Ba3PbO (Imma) / r2SCAN+rVV10 / K_0 41 GPa
LaTh2C6 (C2/c) / DFT (r2SCAN) / K_0 108 GPa